DFT results

Within DFT-r2SCAN, a Re<sub>Nb</sub> center (12-fold site) in tetragonal Nb<sub>5</sub>Te<sub>4</sub> (I4/m, #87) (1-in-25 replacement) (remark: doubtful: the cells may differ in a second way, such as a distortion that only some of them made, so their differences needn't come from the stated change) is found to have a mean distance between the dopant and its 12 nearest neighbours of 2.880 Å.

Within r2SCAN+rVV10, a W<sub>Mo</sub> center in orthorhombic Ta<sub>6</sub>NbMo (Cmmm, #65) (1-in-4 replacement) is found to have a N(E) within ~0.4 eV of E<sub>F</sub> of 1.195 states/eV per atom.

Within DFT-PBEsol, orthorhombic Ag<sub>5</sub>Se<sub>2</sub>S (Imm2, #44) is found to have a N(E) within ~0.2 eV of E<sub>F</sub> of 0.500 states/eV per atom, an isotropic shear modulus μ (Hill approximation) of 11.37 GPa, a Young's modulus (Voigt–Reuss–Hill average) of 31.64 GPa, a Poisson's ratio (Voigt–Reuss–Hill average) of 0.391, a polycrystalline longitudinal sound velocity of 2.950 km s⁻¹ and a v<sub>t</sub> (polycrystal) of 1.247 km s⁻¹.

A Ru<sub>Ga</sub> center in delafossite CuGaO<sub>2</sub> (R-3m, #166) (25% Ru doping) was studied in DFT-r2SCAN, where its cell spin magnetic moment equals 1 Bohr magnetons and its largest on-site spin moment equals 0.838 Bohr magnetons.

A Si<sub>Sb</sub> center (site 3 of 7) in triclinic In<sub>2</sub>Ga<sub>2</sub>Al<sub>3</sub>Sb<sub>7</sub> (P1, #1) (1-in-14 replacement) was studied in DFT (LDA), where its computed largest energy gap near the Fermi level equals 0.355 eV and its computed energy gap between occupied and unoccupied states equals 0.000 eV.

Within DFT-PBEsol, VCr2Co3Rh2 (C2/m) is found to have a ρ of 9.689 g/cm³, a mean nearest-neighbour (NN) spacing of 2.528 Å, a lattice parameter a of 7.184 Å, a b-axis lattice constant of 7.114 Å, a c-axis length of 5.068 Å and an angle between the a and c axes of the conventional cell of 134.7 degrees.

Within DFT (LDA), monoclinic SrYAgSe<sub>3</sub> (P2<sub>1</sub>/m, #11) is found to have a computed largest energy gap near the Fermi level of 0.845 eV and a computed energy gap between occupied and unoccupied states of 0.845 eV.

The (11-20) surface of HfSi2 (P6222) (10.6 Å film) was studied in MS-B86bl, where its N(E) within ~0.2 eV of E<sub>F</sub> equals 0.480 states/eV per atom.

Within DFT-r2SCAN, orthorhombic ordered Hf<sub>3</sub>Co<sub>2</sub>Si<sub>1.5</sub>Ge<sub>1.5</sub> (Amm2, #38) is found to have a mean bond length at the Ge site for 9-fold coordination of 2.643 Å.

In3GaAl2Sb6 (P2) was studied in optB86b-vdW, where its computed energy gap between occupied and unoccupied states equals 0.109 eV.

rhombohedral Ba<sub>3</sub>FeRuO<sub>8</sub> (R3m, #160) was studied in WC, where its computed E<sub>g</sub> equals 0.0 eV.

An Al<sub>Si</sub> center in trigonal Zr<sub>5</sub>Si<sub>3</sub> (P-31m, #162) (1-in-18 replacement) was studied in DFT-HSE06, where its N(E) within ~0.4 eV of E<sub>F</sub> equals 0.371 states/eV per atom.